First-principles data

When the point defect W_i in alpha-aluminum(III) oxide (charge +1, spin 1/2, about Ci symmetry, nucleus: O with 4 Al at 1.87 to 2.20 Å and 1 W at 2.13 Å, 2.13 Å from the atom with the most spin, mean of 2 alike) is calculated with r2SCAN on HSE06 geometries (remark: in a test radical the isotropic part was over 25% off the all-electron value), the isotropic ¹⁷O HFCC is -2.24 MHz and the ¹⁷O axial hyperfine parameter b with A∥ = a + 2b is -4.13 MHz. We ran DD-PBE0 on HSE06 geometries on the point defect C_O in baddeleyite-type hafnium(IV) oxide (charge +1, spin 1/2, on the O site with 3 Hf at a mean 2.08 Å, about C1 symmetry, nucleus: O with 1 C at 1.46 Å and 3 Hf at 2.20 to 2.22 Å, 1.46 Å from the atom with the most spin) and found that its isotropic ¹⁷O HFCC is -9.84 MHz, its ¹⁷O axial hyperfine parameter b with A∥ = a + 2b is -11.3 MHz, its C_Q(¹⁷O) is -7.38 MHz and its Voronoi spin population of the atom is 0.069 electrons. We ran HSE06 on an As_Si-V_Si pair in quartz (silicon(IV) oxide) in P3221, no. 154 (charge 0, spin 1/2, about C1 symmetry, nucleus: O with 1 O at 1.33 Å, part of the defect and with the most spin) and found that its isotropic ¹⁷O HFCC is -45.1 MHz, its ¹⁷O axial hyperfine parameter b with A∥ = a + 2b is -122 MHz, its C_Q(¹⁷O) is 20.2 MHz, its asymmetry parameter of the electric-field-gradient (EFG) tensor is 0.52, its Voronoi spin population of the atom is 0.726 electrons and its atomic s spin population ρ_s (PAW sphere) is 0.011 electrons. When a C_O-H_i pair in ordered Hf0.5Zr0.5O2 in Pc, no. 7 (polar orthorhombic phase, Hf and Zr in alternate (001) planes, charge 0, spin 1/2, on the O site with 2 Hf and 1 Zr at a mean 2.11 Å, about C1 symmetry, nucleus: O with 2 Hf at 2.05 to 2.16 Å and 1 Zr at 2.15 Å, 2.83 Å from the atom with the most spin) is calculated with DD-PBE0 on HSE06 geometries (remark: this charge is never the stable one), the isotropic ¹⁷O HFCC is -5.06 MHz, the ¹⁷O axial hyperfine parameter b with A∥ = a + 2b is -3.27 MHz, the C_Q(¹⁷O) is 1.62 MHz and the Voronoi spin population of the atom is 0.021 electrons. When the point defect O_i in monoclinic zirconium(IV) oxide in P21/c, no. 14 (charge +1, spin 1/2, about C1 symmetry, nucleus: O with 3 Zr at 2.06 to 2.15 Å and 1 O at 2.32 Å, 2.32 Å from the atom with the most spin) is calculated with DD-PBE0 on HSE06 geometries (remark: this charge is never the stable one), the isotropic ¹⁷O HFCC is -21.1 MHz, the ¹⁷O axial hyperfine parameter b with A∥ = a + 2b is -17.2 MHz, the C_Q(¹⁷O) is 1.07 MHz and the Voronoi spin population of the atom is 0.100 electrons. We ran PBEsol on HSE06 geometries on Pt on Zn's site in wurtzite ZnO in P63mc (charge +2, spin 1, about C3v symmetry, nucleus: O with 1 Pt at 2.03 Å and 3 Zn at 2.05 Å, 2.03 Å from the atom with the most spin) (remark: the ground state is unsure) and found that its isotropic ¹⁷O HFCC is -1.47 MHz, its ¹⁷O axial hyperfine parameter b with A∥ = a + 2b is 1.30 MHz, its C_Q(¹⁷O) is -5.20 MHz and its Voronoi spin population of the atom is 0.026 electrons. When Fe on Ti's site in rutile TiO2 in P42/mnm (charge +2, spin 2, about Cs symmetry, nucleus: O with 1 Fe at 1.90 Å and 2 Ti at 1.95 to 2.00 Å, 1.9 Å from the atom with the most spin, mean of 2 alike) is calculated with PBEsol on HSE06 geometries, the isotropic ¹⁷O HFCC is -1.08 MHz, the ¹⁷O axial hyperfine parameter b with A∥ = a + 2b is 2.72 MHz, the C_Q(¹⁷O) is -3.46 MHz and the Voronoi spin population of the atom is 0.086 electrons. When an O_N-H_i pair in sinoite (disilicon dinitride oxide) (charge -1, spin 1/2, about C1 symmetry, nucleus: O with 2 Si at 1.66 to 1.76 Å, 1.76 Å from the atom with the most spin) is calculated with PBEsol on HSE06 geometries (remark: this charge is never the stable one), the isotropic ¹⁷O HFCC is -80.1 MHz, the ¹⁷O axial hyperfine parameter b with A∥ = a + 2b is -30.9 MHz, the C_Q(¹⁷O) is 3.33 MHz and the Voronoi spin population of the atom is 0.185 electrons.